DFT results

At the r2SCAN level, an O atom (bonded to 4 In; 2.51 Å from the defect) at an O vacancy with one H 2.3 Å away (charge -1; as H on metal; the missing O was bonded to 3 In; the metals nearest to the vacant site are In at 1.3 Å, In at 2.0 Å, In at 2.5 Å, In at 3.7 Å and In at 3.8 Å) in amorphous ternary oxide containing indium and gallium in a mole ratio of 3 to 1 (remark: such values missed their lab check; a learned potential made the glass; the structure isn't a minimum in HSE06; it may ionize in a larger cell; metals trap two of the electrons, and in HSE06 such forms are almost never as stable as charge +1; the sign means little, as η is near 1) shows a C_Q(¹⁷O) of -2.75 MHz and an electric-field-gradient (EFG) asymmetry η of 0.96.